PtCuZn3 in C2/c was studied in AM05, where its density of states within about 0.2 eV of the Fermi level equals 0.301 states/eV per atom.

Within TASK, the (110) surface of Hf2CrIn in P4/mmm (6.9 Å film) is found to have a density of states within about 0.2 eV of the Fermi level of 0.553 states/eV per atom, a spin polarisation near the Fermi level of -30.40 % and a largest spin moment on one atom of 3.622 μB.

Within HSE06 hybrid DFT, the mu-Ta6Ni7 (10-11) surface (slab thickness = 12.3 Å) is found to have a density of states within about 0.2 eV of the Fermi level of 0.668 states/eV per atom.

The (11-20) surface of MgLaPd2 in R-3m (9.0 Å film) was studied in HISS, where its density of states within about 0.2 eV of the Fermi level equals 0.479 states/eV per atom.

Within optB88-vdW, PtAg3 in Pm-3m is found to have a density of states within about 0.2 eV of the Fermi level of 0.308 states/eV per atom and a mean Fermi velocity of 9.269 10⁵ m/s.

Within DFT-LDA, the CaFeCoC2 (1 0 0) surface in I-4m2, tetragonal (slab thickness = 10.2 Å) is found to have a density of states within about 0.2 eV of the Fermi level of 0.500 states/eV per atom.

the Pd4CuAl3 (1 1 0) surface in P4/mmm, tetragonal (slab thickness = 4.3 Å) was studied in GGA-PBEsol, where its density of states within about 0.2 eV of the Fermi level equals 0.448 states/eV per atom.

the Y2RuIn3 (10-10) surface in P63/mmc, hexagonal (slab thickness = 15.0 Å) was studied in HSE06 hybrid DFT, where its density of states within about 0.2 eV of the Fermi level equals 0.499 states/eV per atom.

A slab model of the (001) surface of ScNiAl2 (ca. 13 Å thick, outermost aluminum exchanged for gallium) was studied in HSE06 hybrid DFT (remark: doubtful: the average over energy may be far from the value at the Fermi level itself, and can even change the other way), where its density of states within about 0.2 eV of the Fermi level equals 0.380 states/eV per atom.

Within GGA-PBEsol, WSb2S in C2/m, monoclinic is found to have a density of states within about 0.2 eV of the Fermi level of 0.157 states/eV per atom, a shear modulus (Hill average) of 31.04 GPa, a Young's modulus (Hill average) of 78.87 GPa, a Poisson's ratio (Hill average) of 0.270, a longitudinal speed of sound in a polycrystal of 3.470 km/s and a transverse speed of sound in a polycrystal of 1.947 km/s.

the FeRhPd (1 0 0) surface in P4/nmm, tetragonal (slab thickness = 6.7 Å) was studied in DFT-LDA, where its density of states within about 0.2 eV of the Fermi level equals 1.214 states/eV per atom, its spin polarisation near the Fermi level equals -11.11 % and its largest spin moment on one atom equals 3.146 μB.

the HfGe (1 1 0) surface in Cmcm, orthorhombic (slab thickness = 10.4 Å) was studied in DFT-LDA, where its density of states within about 0.2 eV of the Fermi level equals 0.578 states/eV per atom.

A slab model of the (110) surface of VWFe2 (ca. 8 Å thick, outermost iron exchanged for ruthenium) was studied in HSE12s, where its density of states within about 0.2 eV of the Fermi level equals 0.577 states/eV per atom.

The (10-10) surface of Sc6PdSi2 in P-62m (12.6 Å film) was studied in HSE06 hybrid DFT, where its density of states within about 0.2 eV of the Fermi level equals 0.839 states/eV per atom.

The (10-10) surface of AuBi in P63/mmc (7.9 Å film) was studied in GGA-PBEsol (remark: doubtful), where its density of states within about 0.2 eV of the Fermi level equals 0.358 states/eV per atom.

Within GGA-PBEsol, the NiSeS (0 0 1) surface in P213, cubic (slab thickness = 14.2 Å) is found to have a density of states within about 0.2 eV of the Fermi level of 0.676 states/eV per atom.

the Fe5CoNi4 (1 1 0) surface in P4/mmm, tetragonal (slab thickness = 7.0 Å) was studied in GGA-PBEsol, where its density of states within about 0.2 eV of the Fermi level equals 1.109 states/eV per atom, its spin polarisation near the Fermi level equals -61.49 % and its largest spin moment on one atom equals 2.969 μB.

Within r2SCAN meta-GGA, a slab model of the (001) surface of Nb8Pd (around 14 Å thick, {110} surface in the parent cubic setting, substitutional Zr on the outermost Nb sites) is found to have a density of states within about 0.2 eV of the Fermi level of 1.404 states/eV per atom.

Within r2SCAN meta-GGA, the Ag4Zn (1 0 0) surface in C2/m, monoclinic (slab thickness = 9.5 Å) is found to have a density of states within about 0.2 eV of the Fermi level of 0.283 states/eV per atom.

Within HSE06 hybrid DFT, the SrZrPt2 (1 1 0) surface in P4/mmm, tetragonal (slab thickness = 9.6 Å) is found to have a density of states within about 0.2 eV of the Fermi level of 0.487 states/eV per atom.

A slab model of the (010) surface of TiRh2 (ca. 8 Å thick, outermost rhodium exchanged for iridium) was studied in HSE06 hybrid DFT, where its density of states within about 0.2 eV of the Fermi level equals 0.553 states/eV per atom.

the Co3PtNi2 (11-20) surface in P3m1, trigonal (slab thickness = 5.1 Å) was studied in GGA-PBEsol, where its density of states within about 0.2 eV of the Fermi level equals 1.270 states/eV per atom, its spin polarisation near the Fermi level equals -70.63 % and its largest spin moment on one atom equals 1.980 μB.

Within v2-sregTM, the Sc2SbBi (0 1 0) surface in Pbcm, orthorhombic (slab thickness = 10.8 Å) is found to have a density of states within about 0.2 eV of the Fermi level of 0.185 states/eV per atom.

Within GGA-PBEsol, the Cu6Zn (10-11) surface in R-3, rhombohedral (slab thickness = 4.2 Å) is found to have a density of states within about 0.2 eV of the Fermi level of 0.332 states/eV per atom.

Within GGA-PBEsol, the (101) surface of Ti5MnRh4 in P4/mmm (8.7 Å film) is found to have a density of states within about 0.2 eV of the Fermi level of 0.837 states/eV per atom, a spin polarisation near the Fermi level of 14.77 % and a largest spin moment on one atom of 0.648 μB.

the LuFe4Ge2 (1 0 0) surface in P42/mnm, tetragonal (slab thickness = 3.5 Å) was studied in HSE06 hybrid DFT, where its density of states within about 0.2 eV of the Fermi level equals 0.366 states/eV per atom, its spin polarisation near the Fermi level equals -13.49 % and its largest spin moment on one atom equals 3.027 μB.

Within optPBE-vdW, the molybdenum hemicarbide (10-10) surface in P-31m, trigonal (slab thickness = 18.0 Å) is found to have a density of states within about 0.2 eV of the Fermi level of 0.752 states/eV per atom.

Within GGA-PBEsol, the Pt3AgGa2 (1 1 0) surface in P4/mmm, tetragonal (slab thickness = 8.1 Å) is found to have a density of states within about 0.2 eV of the Fermi level of 0.369 states/eV per atom.

the CaZr5N6 (0 1 0) surface in C2/m, monoclinic (slab thickness = 9.7 Å) was studied in DFT-LDA (remark: doubtful), where its density of states within about 0.2 eV of the Fermi level equals 0.349 states/eV per atom.

Within HISS, Y3ZnGa3Ge2 in P-62m, hexagonal is found to have a density of states within about 0.2 eV of the Fermi level of 0.236 states/eV per atom.

A slab model of the (10-10) surface of iron diboride (ca. 10 Å thick, outermost iron exchanged for ruthenium) was studied in SCAN+rVV10, where its density of states within about 0.2 eV of the Fermi level equals 0.322 states/eV per atom.

Within r²SCAN+SOC, the TaNbVW (1 1 0) surface in F-43m, cubic (slab thickness = 6.7 Å) is found to have a density of states within about 0.2 eV of the Fermi level of 1.259 states/eV per atom.